First-principles data

formula & method & remark & result \\
\hline
surface reaction CH3NH_ads → CH2NH_ads + H_ads on single-crystal Ru(10-15) & harmonic transition-state theory on r2SCAN+rVV10//rev-vdW-DF2 & the same calculation in rev-vdW-DF2 missed its lab check on barriers & 200 °C forward rate constant, log10(k/s⁻¹) 9.1; 300 °C forward rate constant, log10(k/s⁻¹) 9.8; 400 °C forward rate constant, log10(k/s⁻¹) 10.2; 300 °C reverse rate constant per site at unit coverages, log10(k/s⁻¹) 6.5 \\
bimolecular surface reaction of N(CH3)2 and NH3 adsorbates to HN(CH3)2 and NH2 adsorbates on the (321) face of molybdenum & harmonic transition-state theory on r2SCAN+rVV10//rev-vdW-DF2 & the same calculation in rev-vdW-DF2 missed its lab check on barriers & log10 of the forward rate coefficient in s⁻¹ per surface site at 200 °C, for unit coverages of the reactants 4.2; log10 of the forward rate coefficient in s⁻¹ per surface site at 300 °C, for unit coverages of the reactants 5.5; log10 of the forward rate coefficient in s⁻¹ per surface site at 400 °C, for unit coverages of the reactants 6.4; 300 °C reverse rate constant per site at unit coverages, log10(k/s⁻¹) 5.1 \\
surface reaction CH3CH_ads → CH2CH_ads + H_ads on single-crystal Rh(211) & harmonic transition-state theory on optB88-vdW//rev-vdW-DF2 & the same calculation in rev-vdW-DF2 missed its lab check on barriers & 200 °C forward rate constant, log10(k/s⁻¹) 8.9; 300 °C forward rate constant, log10(k/s⁻¹) 9.5; 400 °C forward rate constant, log10(k/s⁻¹) 10.0; 300 °C reverse rate constant per site at unit coverages, log10(k/s⁻¹) 7.5 \\
the reaction HBr* → Br* + H* on Si-terminated hexagonal MoSi2(10-11) & harmonic transition-state theory on RPBE//rev-vdW-DF2 & - & 200 °C forward rate constant, log10(k/s⁻¹) 10.5; 300 °C forward rate constant, log10(k/s⁻¹) 10.7; 400 °C forward rate constant, log10(k/s⁻¹) 10.9; reactive sticking coefficient at 300 °C (log10) -4.2 \\